First-principles data

## Be-substituted InAlP$_2$ (P-4m2, 12.5% of the In sublattice, dopant concentration 1.4×10²¹ cm⁻³), ordered alloy, periodic array of neutral dopants, at the undoped r2SCAN lattice, no spin-orbit coupling
HSE06 on r2SCAN geometries results
remark: this method missed its lab check
calculated host band gap change from the same number of free holes alone (jellium countercharge, no dopant atoms): 0.011 eV
m*$_{opt}$ (undoped host + jellium, same hole concentration): 0.664 mₑ
unscreened Drude plasma frequency of the pure host with equivalent jellium-compensated hole doping: 1.68 eV

## a-In-Ga-O (cation ratio In:Ga = 3:1), O atom (bonded to 1 In and 2 Ga at 1.83 to 2.09 Å), defect-free, quenched sample 7
HSE06 on r2SCAN geometries results
remark: such values missed their lab check; a learned potential made the glass
nuclear quadrupole coupling constant C_Q of ¹⁷O: 5.28 MHz

## amine-functionalized monoclinic HfO$_2$(001) (3.8 bridging NH$_2$ per nm², 3.8 bridging OH per nm²), band of the antisymmetric Hf-O stretch of OH bonded to two Hf (4 modes per cell), 1.1 nm² cell
rev-vdW-DF2 results
remark: not checked against measurements; less sure, as it couples to atoms that were held
IR intensity per cell with the field normal to the surface: 2.9 km/mol

## wurtzite gallium(III) nitride [P6$_3$mc, No. 186], complex formed by F at an interstitial site and an In-on-Ga substitution ($\mathrm{F_{i}}$–$\mathrm{In_{Ga}}$), charge 0, spin 1/2, about C1 symmetry, nucleus: Ga with 4 N at 1.90 to 1.93 Å, 1.9 Å from the atom with the most spin
PBEsol on HSE06 geometries results
remark: this charge is never the stable one; the sign means little, as η is near 1
⁶⁹Ga quadrupolar coupling constant C$_Q$: 14.5 MHz

## aqueous [TiF(OH)(H$_2$O)$_4$]²⁺/[TiF(H$_2$O)$_5$]²⁺ couple with H⁺ uptake
r2SCAN-D4/SMD//B3LYP-D4 with 12 explicit outer waters results
remark: the method's mean absolute error on like measurements is 0.30 V; a structure keeps a stray imaginary mode
standard electrode potential vs SHE: -0.33 V

## short-circuited Pt/o-Hf$_{0.5}$Zr$_{0.5}$O$_2$/Pt heterostructure (polar Pca2_1 phase, all layers (111)-oriented), 6 cation planes thick, ordered alloy, fcc Pt strained to fit the film, abrupt single-domain model, polarization counted from cubic fluorite, with Si in place of all the outermost cations at its top interface
r2SCAN+rVV10 results
remark: not checked against measurements; an electrode reconstructed; an energy is sensitive to the k-mesh
energy difference between the two polarisation directions (upward minus downward): 0.65 J m-2

## excess carbon atom in a-W$_2$C, in one cell, at the highest saddle of the easiest endless path, with nearby atoms C 1.90, C 1.91, W 2.04, W 2.07, W 2.16, W 2.21, W 2.48 Å away, without zero-point energy
r²SCAN results
remark: not checked against measurements; exchange with the host's own atoms wasn't searched, and may be easier; for H in metallic glasses such barriers are mostly above the measured ones; a learned potential made the glass
permeation activation energy per atom relative to diamond: 2.25 eV
diffusion energy barrier: 2.60 eV

## a-In–Ga–Zn–O with cation ratio In:Ga:Zn = 1:4:1, Ga atom (bonded to 4 O; to 5 O without the defect; 3.56 Å from the defect) at an O vacancy holding one H (charge -1; as H on metal; the missing O was bonded to 2 Ga and 1 Zn; nearest metals Ga at 1.3 Å, Ga at 1.7 Å, Zn at 2.1 Å, Ga at 3.0 Å and Ga at 3.5 Å)
r²SCAN results
remark: such values missed their lab check; a learned potential made the glass; metals trap two of the electrons, and in HSE06 such forms are almost never as stable as charge +1
gallium-71 quadrupolar coupling C_Q: 11.6 MHz
quadrupolar asymmetry parameter η$_Q$: 0.76

## a-Ga-Zn-O (cation ratio Ga:Zn = 2:1), Ga atom (bonded to 4 O; 3.46 Å from the defect) at an O vacancy holding one H (charge +1; as H on metal; the missing O was bonded to 2 Ga and 2 Zn; nearest metals Zn at 1.9 Å, Ga at 1.9 Å, Zn at 2.4 Å, Ga at 2.4 Å and Zn at 3.4 Å)
r²SCAN results
remark: such values missed their lab check; a learned potential made the glass
gallium-71 quadrupolar coupling C_Q: 13.9 MHz
quadrupolar asymmetry parameter η$_Q$: 0.71

## α-cristobalite SiO2(101) with 4.9 single silanols per nm², reaction O-GaCl2* + H → O-GaCl* + HCl (ligand's removal by a hydrogen atom; following O-H* + GaCl3 → O-GaCl2* + HCl; the grafted Ga is bonded to one O and one OH of the surface), 1.63 nm² cell
r2SCAN+rVV10 results
R(H-Cl) in the transition-state geometry, new bond: 1.57 angstrom
TS bond length of the Ga–Cl bond that is cleaved: 2.36 angstrom
lower bound on the size of the imaginary frequency along the reaction coordinate at the TS: 463 cm⁻¹

## reaction cyclo[CH2CH2CHCHCH]* → CpH* + H* on Mo/Si-terminated tetragonal MoSi2(110)
r2SCAN+rVV10//rev-vdW-DF2 results
remark: not checked against measurements
ΔE$_{rxn}$ (species adsorbed separately): 0.01 eV

## amorphous GeS2, reaction S-S + HCl → S-Cl + H-S of one molecule with one S-S bond, at one 2.06 Å bond picked for a low transition state, with the attacked S bonded to 1 S and 1 Ge, and the leaving S to 2 S at an angle of 107° to the bond
rev-vdW-DF2 on r2SCAN+rVV10 geometries results
remark: the same calculation in r2SCAN+rVV10 missed its lab check on reaction energies; a learned potential made the glass
Δ$_r$E relative to the infinitely separated molecule and glass, negative if exoergic: 0.81 eV

## diamond cubic elemental silicon, complex formed by Cr at an interstitial site and Au at a substitutional site ($\mathrm{Cr_{i}}$–$\mathrm{Au_{Si}}$), net spin 2 μB at charge +1 and 3 μB at charge 0
r2SCAN + one-dimensional multiphonon theory with HSE06 coupling results
remark: may be a broken-symmetry spin state; from an extrapolated curve; other routes probably dominate; such values missed their lab check badly, and real capture can be far faster
direct multiphonon hole capture cross-section at 300 K, charge state 0: 9.7e-15 cm²

## short-circuited Ir/o-Hf$_{0.5}$Zr$_{0.5}$O$_2$/Ir heterostructure (polar Pca2_1 phase, all layers (111)-oriented), 6 cation planes thick, ordered alloy, fcc Ir strained to fit the film, abrupt single-domain model, polarization counted from cubic fluorite, with 1 O removed for each outermost cation at its top interface
RPBE on r2SCAN+rVV10 geometries results
remark: not checked against measurements; such voltages were far off in lab checks, mostly with the wrong sign
built-in potential at zero displacement field (top minus bottom electron barrier): -0.54 V

## Ni2Al3 [P-3m1], Cl trapped at a vacancy of Ni, Cl next to 4 Al, including the vacancy's formation, Cl taken from Cl2 gas, removed Ni referred to the pure element
r2SCAN+rVV10 on rescaled r2SCAN geometries results
remark: not checked against measurements
solution energy without ZPE correction: 2.48 eV
solution energy E$_{sol}$ with r²SCAN ZPE: 2.51 eV

## rhombohedral lanthanum aluminum oxide [R-3c, No. 167], complex formed by H at an interstitial site and a Sr-on-La substitution ($\mathrm{H_{i}}$–$\mathrm{Sr_{La}}$), charge 0, atom: O with 1 H at 0.99 Å, 2 Al at 1.96 to 2.06 Å, 3 La at 2.56 to 2.96 Å and 1 Sr at 2.87 Å, 1.0 Å from the defect
HSE06 ΔSCF on r2SCAN geometries results
remark: such values missed their lab check
E$_B$(O 1s) − E$_B$(O 1s, perfect crystal): 2.34 eV

## CH$_3$CH$_2$I(ads) → C$_2$H$_5$(ads) + I(ads) on MeCp-covered Ru(0001) (1.9 MeCp/nm²), 1.59 nm² cell
r2SCAN+rVV10//rev-vdW-DF2 results
remark: the same calculation in rev-vdW-DF2 missed its lab check on clean surfaces' barriers; any barrier to entering the layer is left out; further bonds break past the saddle
E$_{TS}$ relative to the gas-phase reactant: -1.24 eV

## β-Ga2O3 [C2/m], Sr on Ga's site, on the 4i site with 6 O neighbours at a mean 2.00 Å
DD-RSH-CAM results
Δr(Sr) from the lattice site, q = +1: 0.19 angstrom

## tetragonal (P42/nmc) Hf0.5Zr0.5O2 with Pr on 6.25% of the cation sites and compensating vacancies on 1.56% of the O sites, stress-free, one quasi-random Hf15Zr15Pr2O63 cell
r2SCAN+rVV10 results
remark: not checked against measurements; the tetragonal cell is distorted, and is tetragonal only on average
VRH bulk modulus: 195 GPa
polycrystalline shear modulus in the Hill approximation: 57 GPa

## clean AlN(10-10) slab, N atom (in H7NSi3; bonded to 3 Si) of reacted trisilylamine (split into H7NSi3 (on N) and 2 × H (on Al)), coverage 1.08 per nm²
PBEsol ΔSCF on r2SCAN+rVV10 geometries results
remark: its lab check passed, but had no case like this; other products may be lower
N 1s binding energy (referenced to the vacuum level of the adsorbate-free surface, calibrated to one measured line): 403.13 eV
binding energy offset of the nitrogen 1s photoemission peak from the substrate's own peak: 1.78 eV

## HfZrO$_4$ (hafnium zirconate) [Pc, No. 7], complex formed by H at an interstitial site and a W-on-Hf substitution ($\mathrm{H_{i}}$–$\mathrm{W_{Hf}}$), polar orthorhombic phase, Hf and Zr in alternate (001) planes, charge +1, spin 1, about C1 symmetry, nucleus: Zr with 7 O at 2.03 to 2.27 Å, 3.37 Å from the atom with the most spin
DD-PBE0 on HSE06 geometries results
remark: not checked against measurements
⁹¹Zr nuclear quadrupole coupling constant (NQCC): 21.7 MHz

## a-In–Ga–Zn–O with cation ratio In:Ga:Zn = 2:1:3, O atom (bonded to 2 In and 2 Zn; 2.73 Å from the defect) at interstitial H (charge -1; as H on metal; nearest metals Zn at 1.9 Å, In at 1.9 Å, Zn at 2.1 Å, Zn at 2.2 Å and In at 3.4 Å)
r²SCAN results
remark: not checked against measurements; a learned potential made the glass; usually not the lowest form at this charge; includes a lasting rearrangement of the glass; without the cell's charged background, about 0.2 eV higher per unit of positive charge; with the core hole its sign may differ
initial-state chemical shift of the O 1s binding energy from its mean in the defect-free film: 0.47 eV
initial-state chemical shift of the O 1s XPS binding energy from the same atom's defect-free value: -0.10 eV

## rutile titania [P4$_2$/mnm, No. 136], Mn-on-Ti substitution ($\mathrm{Mn_{Ti}}$), charge -1, spin 2, about D2h symmetry, nucleus: Ti with 6 O at 1.89 to 2.00 Å, 2.9 Å from the atom with the most spin, mean of 2 alike
DD-PBE0 on HSE06 geometries results
remark: not checked against measurements
C$_Q$(⁴⁷Ti): -20.9 MHz

## PH$_2$* → PH* + H* on the Si-terminated Mo$_5$Si$_3$(110) surface
harmonic transition-state theory on RPBE//rev-vdW-DF2 results
remark: the barrier may be too low, as DFT didn't follow the whole path
log10 of the rate constant of the forward reaction in s⁻¹ at 200 °C: 3.3
log10 of the rate constant of the forward reaction in s⁻¹ at 300 °C: 5.0
log10 of the rate constant of the forward reaction in s⁻¹ at 400 °C: 6.3
log10 of the reverse rate coefficient in s⁻¹ per surface site at 300 °C, for unit coverages of the reacting species: 6.2

## ALD surface step MoBr$_4$* + B* → MoBr$_3$* + BBr* on Mo(110) with 23.2 nm⁻² of preadsorbed B, 1.12 nm² cell
r2SCAN+rVV10//rev-vdW-DF2 results
remark: the same calculation in rev-vdW-DF2 missed its lab check on clean surfaces' barriers; the path may rise further; only an estimate, as no saddle converged
E$_a$ relative to separately adsorbed reactants: 0.66 eV

## a-In–Ga–Zn–O with cation ratio In:Ga:Zn = 5:1:3, O atom (bonded to 1 In, 1 Ga and 1 Zn; 3.93 Å from the defect) at interstitial H (charge -1; as H on metal; nearest metals Zn at 1.7 Å, In at 1.9 Å, Zn at 2.6 Å, In at 3.2 Å and In at 3.3 Å)
r²SCAN results
remark: such values missed their lab check; a learned potential made the glass; usually not the lowest form at this charge; includes a lasting rearrangement of the glass
nuclear quadrupole coupling constant C_Q of ¹⁷O: 4.42 MHz
quadrupolar asymmetry parameter η$_Q$: 0.83

## bare Ta(110), ordered monolayer of the phosphonic acid C8H19O3P (R-PO(OH)2 → RPO3* + H2, R = octyl), 5.21 molecules per nm², 2 per cell
rev-vdW-DF2 results
remark: not checked against measurements
reaction energy per molecule relative to the uncoated surface and gas-phase molecules (negative = favorable): -4.11 eV
energy change per unit area on reaction of the gas with the uncoated surface (negative if energy is released): -21.4 eV/nm²
surface work function prior to functionalisation: 5.06 eV

## Zn substituting for Al at the Σ5 (310)[001] symmetric tilt grain boundary in θ-CuAl2, 1.1 solute atoms per nm²
PBEsol + Landauer transport results
remark: the same calculation in r2SCAN missed its lab check on pure metals' clean boundaries; may include another fault beside the boundary; may not be converged
solute-induced increase in specific grain boundary resistance: 0.010 fΩ m²
RA: 0.457 fΩ m²
⟨R⟩, average electron reflection probability: 30.4 %
Landauer conductance divided by cross-sectional area: 0.6654 ×10¹⁵ S/m²

## 4H-SiC [P63mc], vanadium (V, which isn't a vacancy) on Si's site next to interstitial H, 4H polytype, charge -1, spin 1/2, on the hexagonal site of Si, about Cs symmetry, nucleus: Si with 4 C at 1.87 to 1.92 Å and 1 H at 1.92 Å, 2.98 Å from the atom with the most spin, mean of 2 alike
PBEsol on HSE06 geometries results
remark: a mean over unlike nuclei or directions
spin density integrated over the atom's Voronoi cell: 0.009 electrons

## unmodified RuO$_2$ (110) surface, ordered monolayer of the phosphonic acid C8H19O3P (R-PO(OH)2 → RPO3H* + H*, R = octyl, H* on a surface anion), 3.4 molecules per nm², 2 per cell
rev-vdW-DF2 results
remark: r2SCAN+rVV10's magnetism here may be an artefact; without spin, though the layer may be magnetic
tail gauche bond count: 0 per cell
number of adsorbate–surface bonds averaged over the molecules: 1.5 per molecule
mean molecule–substrate oxygen–ruthenium bond distance: 2.07 angstrom

## the reaction C6H6* → cyclo[CCHCHCHCHCH]* + H* on Si-terminated tetragonal WSi2(112) precovered with 14.5 Si per nm², 1.24 nm² cell
optB88-vdW//rev-vdW-DF2 results
remark: the same calculation in rev-vdW-DF2 missed its lab check on clean surfaces' barriers; the search may have missed a lower arrangement of the layer
E$_{TS}$ relative to the gas-phase reactant: 0.10 eV
coverage-induced shift of the transition-state energy from its clean-surface value, both relative to the gas phase: -0.28 eV

## TaCl* → Ta* + Cl* on Si-terminated TaSi$_2$(10-12) with 15.7 Si/nm² preadsorbed, 1.53 nm² cell
rev-vdW-DF2 results
remark: this method puts whole depositions too far uphill; an adsorbed state may be short-lived; the surface itself rearranges; the layer rearranges into a lower form than its reference; the layer has a lower arrangement that the search missed; the layer is metastable
ΔE$_{rxn}$ (species adsorbed separately): 0.82 eV